DFT results

r2SCAN+rVV10 predicts that Sr2C2At (space group C2/c) has an energy width ΔE of the hyperbolic window of 0.74 eV and an avg. Im ε_inter for λ from 800 to 2500 nm of 4.0.
HSE06 gives NaCrTiO4 (space group Imma) a calculated band gap of 3.41 eV.
r²SCAN gives PtZn2In (space group P63/mmc) a magnitude of the In quadrupole coupling constant of 591 MHz and a max. NQR freq. (In) of 98.4 MHz.
r²SCAN predicts that Ca3RhPd (space group Fmmm) has an intraband plasma frequency of 4.07 eV, a √⟨v_F²⟩ of 6.09 ×10⁵ m/s, a λ × ρ0 of 18.7 ×10⁻¹⁶ Ω m², a minimum plasma frequency of 3.14 eV, an ωp,max of 5.04 eV and a ρλ product along the best axis of 13.6 ×10⁻¹⁶ Ω m².